Compound  Symmetry  Functional  Result
Zr6C2ON3  C2/m, #12  DFT-r2SCAN  shear modulus G 155 GPa; modulus of elasticity in tension 381 GPa; Poisson's ratio ν 0.23; ρ_calc 7.00 g/cm³; bulk modulus 235 GPa; universal anisotropy factor AU 0.13
La2YPd4Ge3 (lanthanum yttrium palladium germanide)  P-4m2, #115  DFT-r2SCAN  elastic stiffness constant C11 131 GPa; elastic stiffness constant C12 71.4 GPa; elastic stiffness constant C13 90.2 GPa; elastic stiffness constant C33 122 GPa; elastic stiffness constant C66 38.6 GPa
SrIrCu3 intermetallic  Cmcm, #63  DFT-r2SCAN  absorptive part of the interband relative permittivity at 3 eV 11; absorptive part of the interband relative permittivity at 5 eV 5.6
YAuGa  Imm2  DFT-r2SCAN  real part ε1 of the complex permittivity for 633 nm light -1.1; ε2 at 633 nm 15
Zr8FeGa2 intermetallic  C2/m, #12  DFT-r2SCAN  first-neighbor distance r(Zr–Fe) 2.42 Å; first-neighbor distance r(Zr–Ga) 2.80 Å
Rb3ThPu2Se6  C2/m  r2SCAN+rVV10  unscreened plasma frequency 0.46 eV; √⟨v_F²⟩ 0.53 ×10⁵ m/s; resistivity–mean free path product (ρλ) 141 ×10⁻¹⁶ Ω m²; minimum plasma frequency 0.18 eV; maximum plasma energy ħω_p 0.63 eV; product of bulk resistivity and mean free path (ρ0λ) along the optimal axis 75.3 ×10⁻¹⁶ Ω m²
C15H16Cl4S2Sn  C2/c, #15  r2SCAN+rVV10  first-neighbor distance r(C–H) 1.08 Å; closest C–C contact distance 1.39 Å; first-neighbor distance r(C–S) 1.77 Å; first-neighbor distance r(Sn–Cl) 2.41 Å
ordered BaMg0.5Zn0.5Sb2  I-4m2, #119  r2SCAN+rVV10  partial DOS of Ba 5d states at EF per eV and Ba atom 0.13; partial DOS of Zn 3d states at EF per eV and Zn atom 0.00; partial DOS of Sb 5s states at EF per eV and Sb atom 0.010; partial DOS of Sb 5p states at EF per eV and Sb atom 0.16